{"formula": "gallium monoiodide (GaI)", "sg": "No. 63", "xc": "HSE06, on the structure from rev-vdW-DF2, of the electrons alone, at long wavelengths", "Δn (HSE06)": 0.092, "refractive index n (HSE06)": 2.911}
{"formula": "zinc-blende Ge0.5Si0.5", "xc": "HSE06, on the structure from r2SCAN+rVV10, of the electrons alone, at long wavelengths", "Δn (HSE06)": 0.000, "refractive index n (HSE06)": 3.501}
{"formula": "GdBiFe2O6", "sg": "No. 11", "xc": "HSE06, on the structure from r2SCAN, of the electrons alone, at long wavelengths", "Δn (HSE06)": 0.047, "refractive index n (HSE06)": 2.441}
{"formula": "GdAuO3", "sg": "No. 62", "xc": "HSE06, on the structure from r2SCAN, of the electrons alone, at long wavelengths", "Δn (HSE06)": 0.271, "refractive index n (HSE06)": 2.268}
{"formula": "Li3Ti4PdPt3In3Sn", "sg": "No. 160", "xc": "HSE06, on the structure from r2SCAN+rVV10, of the electrons alone, at long wavelengths", "Δn (HSE06)": 0.012, "refractive index n (HSE06)": 4.352}
{"formula": "ilmenite-type lithium tantalate", "xc": "HSE06, on the structure from r2SCAN, of the electrons alone, at long wavelengths", "Δn (HSE06)": 0.292, "refractive index n (HSE06)": 1.924, "experimental value": "LiTaO3 (R3c): size of the birefringence = 0.002 (stoichiometric, negative sign), refractive index = 2.18"}
{"formula": "TlGdTi2O6", "sg": "No. 26", "xc": "HSE06, on the structure from r2SCAN, of the electrons alone, at long wavelengths", "Δn (HSE06)": 0.093, "refractive index n (HSE06)": 2.389}
{"formula": "CuInP4", "sg": "No. 22", "xc": "HSE06, on the structure from r2SCAN, of the electrons alone, at long wavelengths", "Δn (HSE06)": 0.598, "refractive index n (HSE06)": 3.576}
{"formula": "Ti6Sn7O26", "sg": "No. 14", "xc": "HSE06, on the structure from r2SCAN, of the electrons alone, at long wavelengths", "Δn (HSE06)": 0.119, "refractive index n (HSE06)": 2.158}
{"formula": "KAsP2O7", "sg": "No. 15", "xc": "HSE06, on the structure from r2SCAN, of the electrons alone, at long wavelengths", "Δn (HSE06)": 0.118, "refractive index n (HSE06)": 1.610}
{"formula": "HfTaONSe2", "sg": "No. 4", "xc": "HSE06, on the structure from r2SCAN+rVV10, of the electrons alone, at long wavelengths", "Δn (HSE06)": 0.173, "refractive index n (HSE06)": 3.053}
{"formula": "ScSbO3", "sg": "No. 62", "xc": "HSE06, on the structure from r2SCAN, of the electrons alone, at long wavelengths", "Δn (HSE06)": 0.103, "refractive index n (HSE06)": 2.300}
{"formula": "tin(II) telluride (SnTe)", "sg": "No. 186", "xc": "HSE06, on the structure from r2SCAN+rVV10, of the electrons alone, at long wavelengths", "Δn (HSE06)": 1.632, "refractive index n (HSE06)": 4.076, "experimental value": "SnTe (Fm-3m): refractive index = 6.5"}
{"formula": "TiSn9O20", "sg": "No. 12", "xc": "HSE06, on the structure from r2SCAN, of the electrons alone, at long wavelengths", "Δn (HSE06)": 0.117, "refractive index n (HSE06)": 2.021}
{"formula": "polonium dioxide (PoO2)", "sg": "No. 61", "xc": "HSE06, on the structure from r2SCAN, of the electrons alone, at long wavelengths", "Δn (HSE06)": 0.170, "refractive index n (HSE06)": 2.425}